{"formula": "diamond cubic Si", "sg": "Fd-3m", "experimental value": "bulk modulus 97.9 GPa (diamond, isothermal)", "xc": "GFN1-xTB (tight binding)", "compression modulus [GPa]": 84}
{"formula": "ordered NiGe0.5Si0.5", "sg": "Pmn21", "xc": "PET-OMat-S (machine-learned potential)", "compression modulus [GPa]": 148}
{"formula": "ordered MgScAl0.5Ga0.5O4", "sg": "Pm", "xc": "SevenNet-l3i5 (machine-learned potential)", "compression modulus [GPa]": 155}
{"formula": "AlIn5As4Sb2", "sg": "C222", "xc": "SevenNet-l3i5 (machine-learned potential)", "compression modulus [GPa]": 47}
{"formula": "ordered PbS0.5Se0.25Te0.25", "sg": "R3m", "xc": "DFT (PBE)", "compression modulus [GPa]": 47}
{"formula": "Y4Bi3Sb", "sg": "Pm-3m", "xc": "MACE-MPA-0 (machine-learned potential)", "compression modulus [GPa]": 53}
{"formula": "AuCuSn2", "sg": "P-3m1", "xc": "DFT (PBE)", "compression modulus [GPa]": 73}
{"formula": "GaAlSe3", "sg": "R32", "xc": "MACE-MPA-0 (machine-learned potential)", "compression modulus [GPa]": 67}
{"formula": "PdPt3Ge4", "sg": "Pm", "xc": "SevenNet-0 (machine-learned potential)", "compression modulus [GPa]": 125}
{"formula": "antimony tribromide", "sg": "C2/m", "xc": "DFT-LDA", "compression modulus [GPa]": 17}
{"formula": "luzonite-type In0.25Ga0.75N", "xc": "DFT (PBE)", "compression modulus [GPa]": 155}
{"formula": "Al2NP", "sg": "R3m", "xc": "PBE+D3(BJ)", "compression modulus [GPa]": 118}
{"formula": "ordered Ta0.5Nb0.5As", "sg": "Imm2", "xc": "DFT (PBEsol)", "compression modulus [GPa]": 185}
{"formula": "CaAgAs", "sg": "P-62m", "xc": "SevenNet-0 (machine-learned potential)", "compression modulus [GPa]": 54}
{"formula": "PtNi2Cu2Al5", "sg": "P3m1", "xc": "SevenNet-l3i5 (machine-learned potential)", "compression modulus [GPa]": 135}
{"formula": "ordered Sn0.25Ge0.5Si0.25O2", "sg": "C2", "xc": "MACE-MPA-0 (machine-learned potential)", "compression modulus [GPa]": 16}